First-principles data

According to r2SCAN+rVV10, InRbTe2 (I4/mcm) has a shear modulus of elasticity of 13 GPa and a Young's modulus (Y) of 33 GPa.